DFT results

[DFT-LDA] In₂CO in R3̄m, no. 166: volume = 14.4 Å³ per atom
[PET-MAD-S 1.6 (machine-learned potential)] AlIn₃P₃Sb in Pm, no. 6, +1.2% [100] uniaxial strain: volume = 26.4 Å³ per atom
[PET-MAD-S 1.6 (machine-learned potential)] RhPd2In3 in P4/mmm: volume = 17.2 Å³ per atom
[MACE-MPA-0 (machine-learned potential)] Al₂Hf₂O₇ in C2/m, no. 12: volume = 12.7 Å³ per atom
[HSE12s] ZrPdIn in P6₃/mmc, no. 194: volume = 18.9 Å³ per atom
[PET-OMat-S (machine-learned potential)] V₃W₅ in Im3̄m, no. 229: volume = 15.1 Å³ per atom
[HSE] ScAgCr2O8 in I-4m2, at 7.5 GPa: volume = 11.7 Å³ per atom
[HSE] Ir2RhAl3 in Cmmm: volume = 13.2 Å³ per atom